Simulation summary

Within r2SCAN+rVV10, a C atom (in C3H9Si; bonded to 3 H and Si; one of 3 alike) of the adsorbed product of the step O-H* + SiMe3(NMe2) → O-SiMe3* + HNMe2 on am-HfO<sub>2</sub> with a surface OH concentration of 6.7 per nm² (coverage 0.84 × 10¹⁴ cm⁻²) (remark: one small patch, and a learned potential made the glass; the product may have lower forms) is found to have a bond length C-H of 1.09 Å, a bond length C-Si of 1.88 Å and a height above the adsorbate-free surface's top heavy atom of 0.1 Å.
the WH⁻ + F dissociation channel of isolated WHF⁻ was studied in ωB97M-V//ωB97X-D3(BJ) (remark: not checked against measurements; a ground state's spin is unsure), where its dissociation energy at 0 K equals 5.98 eV.